Computed values

orthorhombic WP was studied in HISS (remark: without LO-TO splitting), where its top optical phonon equals 453 cm⁻¹.